First-principles data

Crystal	Symmetry	Case	Method	Remark	Result
IrPdCuAl	F-43m, #216	-	DFT-HSE06	-	density of states within about 0.2 eV of the Fermi level 0.271 states/eV per atom; mean Fermi velocity 7.392 10⁵ m/s; shear modulus (Hill average) 83.56 GPa; Young's modulus (Hill average) 221.0 GPa; elastic constant C11 276.4 GPa; elastic constant C12 173.4 GPa
HfNb5	Cmmm, #65	lattice fixed to that of TaNb5	DFT-PBEsol	-	density of states within about 0.2 eV of the Fermi level 1.495 states/eV per atom
SrAu2Ge2	I4/mmm	-	DFT-HSE06	-	density of states within about 0.2 eV of the Fermi level 0.357 states/eV per atom
B2 RuAl	-	-	WC	-	density of states within about 0.2 eV of the Fermi level 0.799 states/eV per atom; mean Fermi velocity 5.548 10⁵ m/s
MgCu2Ga	P4/mmm, #123	-	SCAN	doubtful: it relaxed to a cell whose proportions differ from the given one's by over 8%	density of states within about 0.2 eV of the Fermi level 0.263 states/eV per atom; mean Fermi velocity 11.03 10⁵ m/s
Hf2VCN2	Cm, #8	-	vdW-DF3-opt1	-	density of states within about 0.2 eV of the Fermi level 0.693 states/eV per atom
CaAuInGa	C2/m, #12	P = 4.5 GPa	WC	-	density of states within about 0.2 eV of the Fermi level 0.303 states/eV per atom
Sn2SiGe2	R3m, #160	P = 4 GPa	vdW-DF3-opt1	-	density of states within about 0.2 eV of the Fermi level 0.117 states/eV per atom
TiVS4	P2/m	on the lattice of HfVS4	r²SCAN+D3(BJ)	-	density of states within about 0.2 eV of the Fermi level 0.376 states/eV per atom; spin polarisation near the Fermi level 83.85 %; largest spin moment on one atom 1.218 μB
Ti3Mo2Cu	P4/mmm, #123	-	OFR2	-	density of states within about 0.2 eV of the Fermi level 1.108 states/eV per atom
ReIn	P6/mmm	on the lattice of MnIn	LAK	-	density of states within about 0.2 eV of the Fermi level 0.381 states/eV per atom
Sc2Pd2CuAu	Amm2, #38	lattice fixed to that of Sc2Pd2AgAu	HSE12s	-	density of states within about 0.2 eV of the Fermi level 0.491 states/eV per atom
LaAuPdIn	R3m, #160	-	DFT-PBEsol	-	density of states within about 0.2 eV of the Fermi level 0.614 states/eV per atom; mean Fermi velocity 5.444 10⁵ m/s; shear modulus (Hill average) 27.66 GPa; Young's modulus (Hill average) 74.51 GPa; elastic constant C11 136.3 GPa; elastic constant C12 84.21 GPa
Ti3NbC4	R-3m, #166	-	r²SCAN-L	-	density of states within about 0.2 eV of the Fermi level 0.255 states/eV per atom
Ni3N	P6322	-	WC	-	density of states within about 0.2 eV of the Fermi level 0.610 states/eV per atom
Au2Ge2BiSb	Pm, #6	-0.5% uniaxial deformation along [001]	TM	-	density of states within about 0.2 eV of the Fermi level 0.450 states/eV per atom
TaMo2N	C2/m, #12	lattice fixed to that of TaV2N	DFT (LDA)	-	density of states within about 0.2 eV of the Fermi level 0.514 states/eV per atom; mean Fermi velocity 5.467 10⁵ m/s
Ni2AuCd	P4/mmm, #123	-0.5% uniaxial deformation along [100]	DFT-r2SCAN	-	density of states within about 0.2 eV of the Fermi level 1.012 states/eV per atom; mean Fermi velocity 2.850 10⁵ m/s; energy relative to the unstrained cell 0.164 meV/atom; uniaxial stress, positive in tension -0.366 GPa
Mn2FeGe	F-43m, #216	-	DFT-r2SCAN	-	density of states within about 0.2 eV of the Fermi level 0.592 states/eV per atom; mean Fermi velocity 3.567 10⁵ m/s; spin polarisation near the Fermi level 6.56 %; largest spin moment on one atom 3.405 μB
LuRhAu2	P4/mmm	-	HISS	-	density of states within about 0.2 eV of the Fermi level 0.122 states/eV per atom
Ti4N5	I4/m, #87	-	TM	-	density of states within about 0.2 eV of the Fermi level 0.221 states/eV per atom
TiZr2MoN4	P3m1, #156	lattice fixed to that of TiNb2MoN4	DFT-HSE06	-	density of states within about 0.2 eV of the Fermi level 0.179 states/eV per atom; spin polarisation near the Fermi level -16.91 %; largest spin moment on one atom 0.473 μB
In3BN2P2	Pm, #6	lattice fixed to that of Ga3BN2P2	optB86b-vdW	-	density of states within about 0.2 eV of the Fermi level 0.057 states/eV per atom
Hf3ZrC2N2	Cmmm, #65	-	LAK	-	density of states within about 0.2 eV of the Fermi level 0.214 states/eV per atom